ThCr2Si2-type BaPd<sub>2</sub>As<sub>2</sub>, spin-restricted
functional: DFT (r2SCAN)
volume: 21.3 Å³/atom